Compound, System, Method, Remark, Result
dissociation of aqueous [Ti(H₃SiO₄)(OH)(H₂O)₄]²⁺ into [Ti(H₃SiO₄)(OH)₂(H₂O)₃]⁺ and H⁺, "ligand, in any protonation state: silicate", ωB97M-V/SMD//B3LYP-D4 with no outer waters and a literature proton hydration energy, this method missed its lab check; the method's mean absolute error on like measurements is 4.1 log units, acid dissociation constant (pKa) at 25 °C -7.8; standard Gibbs free energy of reaction at 25 °C -44.5 kJ mol⁻¹
aqueous acid–base equilibrium [Hf(H₃SiO₄)(OH)₃(H₂O)₂] ⇌ H⁺ + [Hf(H₃SiO₄)(OH)₄(H₂O)]⁻, "ligand, in any protonation state: silicate", LC-ωPBE-D3(BJ)/SMD//B3LYP-D4 with no outer waters and a literature proton hydration energy, the same calculation in ωB97M-V/SMD missed its lab check; the method's mean absolute error on like measurements is 4.1 log units, acid dissociation constant (pKa) at 25 °C 8.4
aqueous acid–base equilibrium [GaF₃(H₂O)₃] ⇌ H⁺ + [GaF₃(OH)(H₂O)₂]⁻, -, ωB97M-V/SMD//B3LYP-D4 with 12 explicit outer waters, this method missed its lab check; the method's mean absolute error on like measurements is 1.6 log units, acid dissociation constant (pKa) at 25 °C 9.0; standard Gibbs free energy of reaction at 25 °C 51.3 kJ mol⁻¹
the aqueous equilibrium [Bi(H2O2)(OH)(H2O)4]²⁺ ⇌ [Bi(HO2)(OH)(H2O)3]⁺ + H2O + H⁺, "ligand, in any protonation state: peroxide", PBE0-D3(BJ)/SMD//B3LYP-D4 with 12 explicit outer waters, the same calculation in ωB97M-V/SMD missed its lab check; the method's mean absolute error on like measurements is 2.2 log units, acid dissociation constant (pKa) at 25 °C 0.3
aqueous equilibrium [AsO3(OH)]²⁻ ⇌ [AsO4]³⁻ + H⁺, -, ωB97M-V/C-PCM//B3LYP-D4 with no outer waters and a literature proton hydration energy, the same calculation in ωB97M-V/SMD missed its lab check, acid dissociation constant (pKa) at 25 °C 28.2
dissociation of aqueous [Pd(NH₃)₂(H₂O)₂]²⁺ into [Pd(NH₃)₂(OH)(H₂O)]⁺ and H⁺, -, r²SCAN-D4/SMD//B3LYP-D4 with 12 explicit outer waters, the same calculation in ωB97M-V/SMD missed its lab check; the method's mean absolute error on like measurements is 2.6 log units, acid dissociation constant (pKa) at 25 °C 1.4
"dissociation of [VOCl(H₂O)₄]⁺ into [VOCl(OH)(H₂O)₂], H₂O and H⁺ in water", -, LC-ωPBE-D3(BJ)/SMD//B3LYP-D4 with no outer waters and a literature proton hydration energy, the same calculation in ωB97M-V/SMD missed its lab check; the method's mean absolute error on like measurements is 4.1 log units, acid dissociation constant (pKa) at 25 °C 2.2
dissociation equilibrium [Fe(C₂H₅NO₂)(OH)(H₂O)₄]²⁺ ⇄ H⁺ + [Fe(C₂H₄NO₂)(OH)(H₂O)₃]⁺ + H₂O in aqueous medium, "ligand, in any protonation state: glycinate", ωB97M-V/SMD//B3LYP-D4 with no outer waters and a literature proton hydration energy, this method missed its lab check; the method's mean absolute error on like measurements is 4.1 log units, acid dissociation constant (pKa) at 25 °C -1.8; standard Gibbs free energy of reaction at 25 °C -10.3 kJ mol⁻¹
dissociation equilibrium [Zn(C₃H₄N₂)(H₂O)₅]²⁺ ⇄ H⁺ + [Zn(C₃H₄N₂)(OH)(H₂O)₃]⁺ + H₂O in aqueous medium, "ligand, in any protonation state: imidazole", PBE0-D3(BJ)/SMD//B3LYP-D4 with no outer waters and a literature proton hydration energy, the same calculation in ωB97M-V/SMD missed its lab check; the method's mean absolute error on like measurements is 4.1 log units, acid dissociation constant (pKa) at 25 °C 8.2
deprotonation of aqueous C₂H₃O₂S⁻ to give C₂H₂O₂S²⁻ and H⁺, "ligand, in any protonation state: thioglycolate", LC-ωPBE-D3(BJ)/SMD//B3LYP-D4 with no outer waters and a literature proton hydration energy, the same calculation in ωB97M-V/SMD missed its lab check; the method's mean absolute error on like measurements is 3.8 log units, acid dissociation constant (pKa) at 25 °C 22.1
dissociation of aqueous [Ga(H₂PO₄)(H₂O)₅]²⁺ into [Ga(H₂PO₄)(OH)(H₂O)₄]⁺ and H⁺, "ligand, in any protonation state: phosphate", r²SCAN-D4/SMD//B3LYP-D4 with 12 explicit outer waters, the same calculation in ωB97M-V/SMD missed its lab check; the method's mean absolute error on like measurements is 2.6 log units, acid dissociation constant (pKa) at 25 °C 4.7
H₃PO₂(aq) ⇌ H⁺(aq) + H₂PO₂⁻(aq), "ligand, in any protonation state: hypophosphite", ωB97M-V/SMD//B3LYP-D4 with 12 explicit outer waters plus a DLPNO-CCSD(T) correction found without them, the method's mean absolute error on like measurements is 1.0 log units, acid dissociation constant (pKa) at 25 °C 2.4